Relaxed structures from a DFT study of Sb on Al's site in GaAlAs2 (P-4m2)

They can include metastable forms and reference structures, such as a clean host or a free molecule. Learned potentials proposed many of the starting structures, and made any amorphous part.

A periodic cell (Al11As24Ga12Sb), relaxed in r2SCAN with forces of up to 0.19 eV/Å left:
48
Lattice="-4.0142 -8.0284 -5.6691 4.0142 -8.0284 5.6691 -8.0284 4.0142 5.6691" pbc="T T T"
Ga -3.99 -7.984 -5.625
Al -5.921 -6.047 -2.896
As -6.02 -4.045 -1.493
As -1.99 -12.086 -1.41
As -6.061 -8.026 -1.446
As -2.097 -8.294 -1.284
As -2.091 -3.768 -1.318
Ga -8.056 -4.081 -0.156
Ga 0.029 -12.101 0.047
Ga -4.125 -8.057 0.046
Ga -0.013 -8.082 0.019
Ga -4.114 -3.98 0.034
Ga -0.017 -3.953 -0.002
As -7.852 -1.987 1.075
As -4.046 -10.065 1.437
As 0.007 -10.063 1.434
As -8.068 -6.008 1.364
As -4.038 -6.015 1.403
As -0.017 -6.009 1.357
As -4.011 -1.977 1.432
As 0.003 -1.991 1.44
As 0.203 -14.063 1.516
Al -6.067 -10.045 2.806
Al -2.012 -10.032 2.82
Al -10.04 -6.114 2.815
Al -6.066 -6.01 2.781
Al -1.999 -5.992 2.781
Al 1.984 -6.019 2.807
Al -6.055 -1.991 2.782
Al -2.002 -2.009 2.835
Sb -9.286 -2.019 3.297
As -6.08 -12.065 4.18
As -6.07 -8.013 4.175
As -1.968 -7.992 4.171
As 2.03 -7.989 4.249
As -6.076 -4.013 4.191
As -2.017 -4.015 4.224
As -6.077 0.023 4.189
Ga -4.023 -7.942 5.498
Ga 0.008 -8.02 5.644
Ga -4.049 -4.003 5.614
Ga -0.005 -4.027 5.649
Ga -4.067 0.007 5.618
As -4.024 -6.018 7.022
As -4.05 -2.002 7.036
As 0.041 -6.027 7.072
Al -2.008 -6.021 8.436
Al -6.008 -5.931 8.467

A periodic cell (Al11As24Ga12Sb, charge -2), relaxed in r2SCAN with forces of up to 0.15 eV/Å left:
48
Lattice="-4.0142 -8.0284 -5.6691 4.0142 -8.0284 5.6691 -8.0284 4.0142 5.6691" pbc="T T T"
Al -5.933 -6.125 -2.844
Al -2 -9.973 -2.709
As -5.963 -4.139 -1.481
As -2.057 -12.033 -1.402
As -2.064 -7.944 -1.406
As -6.004 -8.059 -1.349
As -2.035 -3.834 -1.271
Ga -0.055 -12.037 0.015
Ga -0.091 -8.065 0.017
Ga -8.007 -4.176 -0.048
Ga -4.018 -12.073 0.079
Ga -3.965 -8.123 0.077
Ga -4.058 -4.028 0.093
Ga 0.005 -3.974 0.052
As -7.106 -2.121 0.737
As 0.014 -14.082 1.347
As 0.009 -6.011 1.411
As -4.023 -10.093 1.536
As -0.028 -10.047 1.479
As -8.056 -6.075 1.466
As -4.006 -6.059 1.467
As -3.915 -2.007 1.508
As 0.063 -1.988 1.478
Sb -9.55 -1.445 2.303
Al -6.02 -6.041 2.839
Al -1.965 -6.01 2.849
Al -6.046 -10.062 2.877
Al 1.996 -9.977 2.876
Al 1.984 -5.994 2.856
Al -5.981 -2.069 2.855
Al -1.923 -2.006 2.888
Al -2.01 -10.033 2.965
As -6.03 -12.1 4.244
As -6.087 -8.035 4.242
As -6.053 -0.025 4.24
As -2.08 -7.961 4.282
As 1.976 -7.977 4.279
As -6.068 -4.053 4.281
As -1.989 -4.012 4.28
Ga -0.054 -8.06 5.679
Ga -4.025 -3.991 5.67
Ga -4.045 -0.021 5.686
Ga -8.028 3.973 5.663
Ga -4.266 -8.047 5.881
As 0.029 -6.078 7.129
As -4.026 -5.948 7.118
As -4.031 -2.012 7.11
Al -2.005 -6.052 8.493
